{"formula": "Cd1 Mg1 S2", "sg": "P3m1, trigonal", "xc": "r2SCAN shifted to the HSE06 gap", "direct absorption edge (α = 1 μm⁻¹) [eV]": 3.05, "calculated absorption edge offset above E_g [eV]": 0.03, "direct absorption edge (α = 10 μm⁻¹) [eV]": 4.14, "direct absorption coefficient at 589 nm [per μm]": 0.00, "ideal solar cell efficiency η (thickness L = 0.5 μm, direct absorption) [%]": 3.9}
{"formula": "Ce1 I6 In2 Na1", "sg": "R3, rhombohedral", "xc": "r2SCAN+U shifted to the HSE06 gap", "direct absorption edge (α = 1 μm⁻¹) [eV]": 3.53, "calculated absorption edge offset above E_g [eV]": 0.27, "direct absorption edge (α = 10 μm⁻¹) [eV]": 4.69, "direct absorption coefficient at 589 nm [per μm]": 0.00, "ideal solar cell efficiency η (thickness L = 0.5 μm, direct absorption) [%]": 0.8}